DFT results

Y₂PtZn [P4/mmm, #123], +1% biaxial strain in the (001) plane by r2SCAN → lowest optical-branch frequency at the BZ center (negative for an imaginary mode) 82.75 1/cm
PbGeSSe [P4/mmm, #123] by SevenNet-l3i5 (machine-learned potential) → lowest optical-branch frequency at the BZ center (negative for an imaginary mode) -175.3 1/cm
hafnium diselenide (HfSe₂), 2D slab, on the lattice of HfS2 by PET-OMAD-S (machine-learned potential) → lowest optical-branch frequency at the BZ center (negative for an imaginary mode) 93.30 1/cm
Si₂NbTa₂C₅ [Imm2, #44] by PET-OMAD-S (machine-learned potential) → lowest optical-branch frequency at the BZ center (negative for an imaginary mode) -94.27 1/cm